Calculated properties

Task: estimate the PET-OMAD-S (machine-learned potential) result for lanthanum at the niobium position in rock-salt NbC (space group Fm-3m) (on 1 of 27 sublattice sites).
Answer: substitution energy 3.8 eV

Q: What does SevenNet-l3i5 (machine-learned potential) give for bismuth at the tantalum position in cubic double perovskite TaAlSr<sub>2</sub>O<sub>6</sub> (on 1 of 4 sublattice sites) (remark: doubtful)?
A: The substitution energy is 8.6 eV.

Task: estimate the WC result for Cd substituting for Ag in MgLaAg2 (space group P63/mmc) (1 in 16) (remark: doubtful: it includes the strain energy of another functional's geometry).
Answer: substitution energy 0.0 eV

Q: What does rev-vdW-DF2 give for arsenic at the selenium position in Ag<sub>2</sub>BaGeSe<sub>4</sub> (space group I222) (on 1 of 16 sublattice sites) (remark: doubtful: it includes the strain energy of another functional's geometry)?
A: The substitution energy is 1.2 eV.